Mn4Cu [I4/mmm] by DFT-r2SCAN → density 6.74 g/cm3, energy relative to competing phases 19 meV per atom, atomization energy per atom 3.41 eV atom⁻¹, D(EF) 0.54 per eV per atom
Ba2OsC2 [Cmc21] by DFT-r2SCAN → ΔHf -0.03 eV atom⁻¹